optB88-vdW run on Ti5W in P6/mmm (remark: doubtful: it includes the strain energy of another functional's geometry) finished: formation energy from the elements = 0.0 eV/atom
DFT (PBEsol) run on CrPt5 in P4/mmm finished: formation energy from the elements = -0.1 eV/atom